Computed values

tetragonal Bi2OSe2 [P4/nmm], temperature: 300 by derived from AMSET without the carriers' screening of phonons (r²SCAN's bands fitted to HSE06's, with spin-orbit coupling), and from the phonons' Boltzmann equation (r²SCAN+rVV10) => n-type zT_max at 600 K with κ_lat extrapolated from 300 K 0.89
tetragonal AgCuAl2Se4 [I-42m] by derived from AMSET without the carriers' screening of phonons (r²SCAN's bands fitted to HSE06's, with spin-orbit coupling), and from the phonons' Boltzmann equation (r²SCAN) => n-type zT_max at 600 K with κ_lat extrapolated from 300 K 0.28
orthorhombic GaSbTe [Pnma], temperature: 300 by derived from AMSET without the carriers' screening of phonons (r²SCAN's bands fitted to HSE06's, with spin-orbit coupling), and from the phonons' Boltzmann equation (r²SCAN) => n-type zT_max at 600 K with κ_lat extrapolated from 300 K 0.53
cubic ZnIr2Se4 [Fd-3m], temperature: 300 by derived from AMSET without the carriers' screening of phonons (r²SCAN's bands fitted to HSE06's, with spin-orbit coupling), and from the phonons' Boltzmann equation (r²SCAN+rVV10) => n-type zT_max at 600 K with κ_lat extrapolated from 300 K 0.52
monoclinic KInSb4 [C2], temperature: 300 by derived from AMSET without the carriers' screening of phonons (r²SCAN's bands fitted to HSE06's, with spin-orbit coupling), and from the phonons' Boltzmann equation (r²SCAN+rVV10) => n-type zT_max at 600 K with κ_lat extrapolated from 300 K 1.96
AcAs [Fm-3m], temperature: 300 by derived from AMSET without the carriers' screening of phonons (r²SCAN's bands fitted to HSE06's, with spin-orbit coupling), and from the phonons' Boltzmann equation (r²SCAN+rVV10) => n-type zT_max at 600 K with κ_lat extrapolated from 300 K 0.18
stannite Cu2ZnSiTe4 [I-42m], temperature: 300 by derived from AMSET without the carriers' screening of phonons (r²SCAN's bands fitted to HSE06's, with spin-orbit coupling), and from the phonons' Boltzmann equation (r²SCAN) => n-type zT_max at 600 K with κ_lat extrapolated from 300 K 0.31
orthorhombic Sn2TeSe [Pmc2_1], temperature: 300 by derived from AMSET without the carriers' screening of phonons (r²SCAN's bands fitted to HSE06's, with spin-orbit coupling), and from the phonons' Boltzmann equation (r²SCAN+rVV10) => n-type zT_max at 600 K with κ_lat extrapolated from 300 K 1.48
tetragonal Cu3Hg2Ga3Si4Te16 [P-4], temperature: 300 by derived from AMSET without the carriers' screening of phonons (r²SCAN's bands fitted to HSE06's, with spin-orbit coupling), and from the phonons' Boltzmann equation (r²SCAN) => n-type zT_max at 600 K with κ_lat extrapolated from 300 K 0.49
tetragonal CuAu2TaTe4 [P-42m], temperature: 300 by derived from AMSET without the carriers' screening of phonons (r²SCAN's bands fitted to HSE06's, with spin-orbit coupling), and from the phonons' Boltzmann equation (r²SCAN) => n-type zT_max at 600 K with κ_lat extrapolated from 300 K 0.96
rhombohedral ScGe2SbTe6 [R3], temperature: 300 by derived from AMSET without the carriers' screening of phonons (r²SCAN's bands fitted to HSE06's, with spin-orbit coupling), and from the phonons' Boltzmann equation (r²SCAN+rVV10) => n-type zT_max at 600 K with κ_lat extrapolated from 300 K 0.57
tetragonal Ba4PdAs2 [I-42d], temperature: 300 by derived from AMSET without the carriers' screening of phonons (r²SCAN's bands fitted to HSE06's, with spin-orbit coupling), and from the phonons' Boltzmann equation (r²SCAN+rVV10) => n-type zT_max at 600 K with κ_lat extrapolated from 300 K 0.76
RaCu2SnTe4 [P3121], temperature: 600, bands: hse06, carriers: electrons, doping: 19 by derived from AMSET without the carriers' screening of phonons (r²SCAN's bands fitted to HSE06's, with spin-orbit coupling), and from the phonons' Boltzmann equation (r²SCAN+rVV10) => n-type zT_max at 600 K with κ_lat extrapolated from 300 K 1.02
tetragonal CuHg2AlTe4 [I-42m], temperature: 300 by derived from AMSET without the carriers' screening of phonons (r²SCAN's bands fitted to HSE06's, with spin-orbit coupling), and from the phonons' Boltzmann equation (r²SCAN) => n-type zT_max at 600 K with κ_lat extrapolated from 300 K 0.33
monoclinic Cu2CdSiTeSe3 [Cm] by derived from AMSET without the carriers' screening of phonons (r²SCAN's bands fitted to HSE06's, with spin-orbit coupling), and from the phonons' Boltzmann equation (r²SCAN) => n-type zT_max at 600 K with κ_lat extrapolated from 300 K 0.24
Li2HgSiTe4 [I-42m], temperature: 300 by derived from AMSET without the carriers' screening of phonons (r²SCAN's bands fitted to HSE06's, with spin-orbit coupling), and from the phonons' Boltzmann equation (r²SCAN+rVV10) => n-type zT_max at 600 K with κ_lat extrapolated from 300 K 0.66
rhombohedral AgCu3O2 [R-3m], temperature: 300 by derived from AMSET without the carriers' screening of phonons (r²SCAN's bands fitted to HSE06's, with spin-orbit coupling), and from the phonons' Boltzmann equation (r²SCAN+U) => n-type zT_max at 600 K with κ_lat extrapolated from 300 K 0.45
cinnabar-type mercury selenide, temperature: 300 by derived from AMSET without the carriers' screening of phonons (r²SCAN's bands fitted to HSE06's, with spin-orbit coupling), and from the phonons' Boltzmann equation (r²SCAN+rVV10) => n-type zT_max at 600 K with κ_lat extrapolated from 300 K 0.71
trigonal MgZn2As2 [P-3m1], temperature: 300 by derived from AMSET without the carriers' screening of phonons (r²SCAN's bands fitted to HSE06's, with spin-orbit coupling), and from the phonons' Boltzmann equation (r²SCAN) => n-type zT_max at 600 K with κ_lat extrapolated from 300 K 0.86
Na2AgSb [Cmcm], temperature: 300 by derived from AMSET without the carriers' screening of phonons (r²SCAN's bands fitted to HSE06's, with spin-orbit coupling), and from the phonons' Boltzmann equation (r²SCAN+rVV10) => n-type zT_max at 600 K with κ_lat extrapolated from 300 K 0.88
orthorhombic BaPdS2 [Cmcm] by derived from AMSET without the carriers' screening of phonons (r²SCAN's bands fitted to HSE06's, with spin-orbit coupling), and from the phonons' Boltzmann equation (r²SCAN+rVV10) => n-type zT_max at 600 K with κ_lat extrapolated from 300 K 0.23
monoclinic AgAuSiSe3 [P2_1/c] by derived from AMSET without the carriers' screening of phonons (r²SCAN's bands fitted to HSE06's, with spin-orbit coupling), and from the phonons' Boltzmann equation (r²SCAN+rVV10) => n-type zT_max at 600 K with κ_lat extrapolated from 300 K 1.34
Tl2InGaTe4 [P42/mcm] by derived from AMSET without the carriers' screening of phonons (r²SCAN's bands fitted to HSE06's, with spin-orbit coupling), and from the phonons' Boltzmann equation (r²SCAN+rVV10) => n-type zT_max at 600 K with κ_lat extrapolated from 300 K 1.44
monoclinic BiCd2SbI4 [P2/m], temperature: 300 by derived from AMSET without the carriers' screening of phonons (r²SCAN's bands fitted to HSE06's, with spin-orbit coupling), and from the phonons' Boltzmann equation (r²SCAN+rVV10) => n-type zT_max at 600 K with κ_lat extrapolated from 300 K 0.7